At the DFT (r2SCAN) level, nitrogen on the oxygen site with added fluorine near the interface of a-SiO₂ on a-InGaZnO₄ (depth in a-InGaZnO₄ = 6.5 Å, relative to interface 1) (remark: one site in one model; a metastable level in HSE06; the glass itself may hold the carrier; includes a wider rearrangement of the stack; its depth differs with its charge; the same calculation in HSE06 missed its lab check) shows a 0/-1 CTL referenced to the VBM of amorphous InGaZnO₄ of 1.35 eV.